[HSE12s] FeBaP (P4/nmm, no. 129), neutral Ba monovacancy, 24-atom host supercell: density of states within about 0.4 eV of the Fermi energy = 0.540 states/eV per atom
[GGA-PBEsol] HfTi5AlC3 (R3m), Zr substituting for Hf, 1 in 4: density of states within about 0.4 eV of the Fermi energy = 0.517 states/eV per atom